{"compound": "potassium hydroxide (KOH)", "space_group": "Cmc21, orthorhombic", "method": "DFT-r2SCAN", "electron effective mass [mₑ]": 0.47}
{"compound": "Cs2SeTe2V", "space_group": "C2/m, monoclinic", "method": "r2SCAN+rVV10", "electron effective mass [mₑ]": 3.20}
{"compound": "Cd3F12Rb4Sr", "space_group": "Im-3m, cubic", "method": "DFT-r2SCAN", "electron effective mass [mₑ]": 0.52}
{"compound": "NaPSr", "space_group": "P-62m, hexagonal", "method": "r2SCAN+rVV10", "electron effective mass [mₑ]": 0.35}
{"compound": "KVH2Cl8", "space_group": "P-1", "method": "r2SCAN+rVV10", "electron effective mass [mₑ]": 5.80}
{"compound": "Ca2O6TaTi", "space_group": "C2/m, monoclinic", "method": "r2SCAN+U", "electron effective mass [mₑ]": 0.91}
{"compound": "BeBrCl", "space_group": "Ima2", "method": "r2SCAN+rVV10", "electron effective mass [mₑ]": 0.61}
{"compound": "lutetium aluminum garnet (Lu3Al5O12)", "method": "DFT-r2SCAN", "electron effective mass [mₑ]": 1.00}
{"compound": "Cl6CoCuRb2", "space_group": "C2/m, monoclinic", "method": "r2SCAN+U", "electron effective mass [mₑ]": 2.10}
{"compound": "CuGaO4Pt", "space_group": "Imma, orthorhombic", "method": "DFT-r2SCAN", "electron effective mass [mₑ]": 0.66}
{"compound": "AlAs2CsZn", "space_group": "Cmme, orthorhombic", "method": "r2SCAN+rVV10", "electron effective mass [mₑ]": 0.35}
{"compound": "F7K3Si", "space_group": "P4/mbm, tetragonal", "method": "DFT-r2SCAN", "electron effective mass [mₑ]": 0.56}
{"compound": "MnNbO6Sr2", "space_group": "I4/m, tetragonal", "method": "r2SCAN+U", "electron effective mass [mₑ]": 0.52}
{"compound": "C22H16N2", "space_group": "P-1", "method": "r2SCAN+rVV10", "electron effective mass [mₑ]": 2.00}
{"compound": "ClO4Sr2V", "space_group": "Pbcm, orthorhombic", "method": "DFT-r2SCAN", "electron effective mass [mₑ]": 6.40}
{"compound": "Br6CsDySr", "space_group": "P-31c, trigonal", "method": "r2SCAN+rVV10", "electron effective mass [mₑ]": 7.70}
{"compound": "Na2GePoO6", "space_group": "P-31c", "method": "DFT-r2SCAN", "electron effective mass [mₑ]": 0.53}
{"compound": "Rb3Tb2TmTe6", "space_group": "C2/m", "method": "r2SCAN+rVV10", "electron effective mass [mₑ]": 0.48}
{"compound": "Na3O8Rh3Sn", "space_group": "R-3m, rhombohedral", "method": "DFT-r2SCAN", "electron effective mass [mₑ]": 0.90}
{"compound": "Bi2GeO5", "space_group": "Pnma, orthorhombic", "method": "DFT-r2SCAN", "electron effective mass [mₑ]": 0.69}
{"compound": "HoS2Tl", "space_group": "R-3m, rhombohedral", "method": "r2SCAN+rVV10", "electron effective mass [mₑ]": 0.95}
{"compound": "AuCl6Cs2I", "space_group": "I4/mmm, tetragonal", "method": "r2SCAN+rVV10", "electron effective mass [mₑ]": 0.25}
{"compound": "rhombohedral lithium zirconium phosphate", "method": "DFT-r2SCAN", "electron effective mass [mₑ]": 5.10}
{"compound": "C14H9F3N4O", "space_group": "P-1", "method": "r2SCAN+rVV10", "electron effective mass [mₑ]": 6.60}
{"compound": "K3Re2NCl10", "space_group": "I4/mmm", "method": "r2SCAN+rVV10", "electron effective mass [mₑ]": 2.50}
{"compound": "antimony thiophosphate (SbPS4)", "space_group": "C2221, orthorhombic", "method": "r2SCAN+rVV10", "electron effective mass [mₑ]": 0.69}
{"compound": "N2OTaY", "space_group": "P1, triclinic", "method": "DFT-r2SCAN", "electron effective mass [mₑ]": 0.62}
{"compound": "La7ZnCl12", "space_group": "R-3", "method": "r2SCAN+rVV10", "electron effective mass [mₑ]": 0.42}
{"compound": "BaS4W", "space_group": "I41/a, tetragonal", "method": "r2SCAN+rVV10", "electron effective mass [mₑ]": 1.70}
{"compound": "La2O6RuZn", "space_group": "P21/m, monoclinic", "method": "DFT-r2SCAN", "electron effective mass [mₑ]": 11.00}
{"compound": "AgSe2Y", "space_group": "P-3m1, trigonal", "method": "DFT-r2SCAN", "electron effective mass [mₑ]": 0.67}
{"compound": "Cl8Li2PbPd", "space_group": "P-1, triclinic", "method": "r2SCAN+rVV10", "electron effective mass [mₑ]": 1.10}